Computed values

When NaScO₂(101̄4)/silicon(110) is calculated with r2SCAN+rVV10, the work of interfacial separation is 0.910 J/m2, the minimum interfacial distance is 1.72 angstrom and the interfacial dipole is -2.81 eV. When Fm-3m NiSi2(111) on Fm-3m Co(111) is calculated with r2SCAN+rVV10, the work of interfacial separation is 3.43 J/m2, the minimum interfacial distance is 2.13 angstrom and the work function of NiSi₂ minus that of Co is -0.575 eV. When F-43m GaN(110) on C2/c Ta2O5(110) is calculated with r2SCAN+rVV10, the work of interfacial separation is 1.37 J/m2, the minimum interfacial distance is 1.92 angstrom and the interfacial dipole is 0.369 eV. We ran r2SCAN+rVV10 on cobalt monosilicide (110)/Hf₂Te(100) and found that its work of interfacial separation is 2.03 J/m2, its minimum interfacial distance is 2.56 angstrom and its work function of CoSi minus that of Hf₂Te is 1.07 eV. We ran r2SCAN+rVV10 on aluminum(100)/zinc antimonate (100) (remark: this method failed a lab check: work of separation) and found that its work of interfacial separation is 3.49 J/m2. When magnesium(101̄0)/InGaN₂(100) [wurtzite (11-20)] is calculated with r2SCAN+rVV10 (remark: this method failed a lab check: work of separation), the work of interfacial separation is 2.10 J/m2. We ran r2SCAN+rVV10 on I4/mmm TiAl3(001) on Fm-3m YH2(111) and found that its work of interfacial separation is 2.03 J/m2, its minimum interfacial distance is 1.93 angstrom and its work function of TiAl₃ minus that of YH₂ is 1.54 eV. We ran r2SCAN+rVV10 on gold(111)/yttrium orthovanadate (110) (remark: this method failed a lab check: work of separation) and found that its work of interfacial separation is 0.487 J/m2.